First-principles data

RPBE on rescaled r²SCAN geometries run on cubic rhodium aluminide (Pm-3m, No. 221), self-supporting film (orientation (110), thickness 0.21 nm), 1 atomic layer (remark: not checked against measurements) finished: energy per atom relative to the bulk crystal at 0 K = 1.451 eV per atom, surface excess energy based on nominal area at 0 K = 1.80 J/m2
RPBE on rescaled r²SCAN geometries run on cubic elemental rhodium (Fm-3m, No. 225), self-supporting film (orientation (100), thickness 3.04 nm), 16 atomic layers (remark: not checked against measurements) finished: energy per atom relative to the bulk crystal at 0 K = 0.122 eV per atom, surface excess energy based on nominal area at 0 K = 2.10 J/m2
RPBE on rescaled r²SCAN geometries run on hexagonal molybdenum monophosphide (P-6m2, No. 187), self-supporting film (orientation (11-20), thickness 1.13 nm), 7 atomic layers (remark: not checked against measurements) finished: energy per atom relative to the bulk crystal at 0 K = 0.354 eV per atom, surface excess energy based on nominal area at 0 K = 2.20 J/m2
r2SCAN meta-GGA run on hexagonal tantalum(III) nitride (P-6m2, No. 187), self-supporting film (orientation (0001), thickness 0.43 nm), 3 atomic layers, both faces Ta-terminated (remark: not checked against measurements; magnetic here, unlike the bulk, perhaps spuriously) finished: excess energy with respect to bulk at 0 K with metallic tantalum as the reference for surplus atoms = 1.022 eV per atom, surface energy per nominal area at 0 K (excess atoms referenced to Ta metal) = 3.29 J/m2
RPBE on rescaled r²SCAN geometries run on Os (P63/mmc), free-standing 1.24 nm diameter [0001] nanowire, 37 atoms per repeat (remark: not checked against measurements) finished: energy per atom relative to the bulk crystal at 0 K = 1.042 eV per atom, surface excess energy based on nominal area at 0 K = 3.62 J/m2
DFT (PBEsol) run on cubic cobalt monoaluminide (Pm-3m, No. 221), unsupported nanowire of diameter 1.26 nm with its axis along [111], made, 54 atoms per repeat, as Al27Co27 (remark: not checked against measurements) finished: energy per atom relative to the bulk crystal at 0 K = 0.612 eV per atom, surface excess energy based on nominal area at 0 K = 2.74 J/m2
RPBE on rescaled r²SCAN geometries run on Au (Fm-3m), free-standing 0.56 nm diameter [111] nanowire, 10 atoms per repeat (remark: not checked against measurements; partly reconstructed from the ideal cut) finished: energy per atom relative to the bulk crystal at 0 K = 0.578 eV per atom, surface excess energy based on nominal area at 0 K = 0.71 J/m2
r2SCAN meta-GGA run on hexagonal elemental ruthenium (P63/mmc, No. 194), unsupported nanowire of diameter 1.51 nm with its axis along [2-1-10], made, 36 atoms per repeat (remark: not checked against measurements; magnetic here, unlike the bulk, perhaps spuriously) finished: energy per atom relative to the bulk crystal at 0 K = 0.728 eV per atom, surface excess energy based on nominal area at 0 K = 3.26 J/m2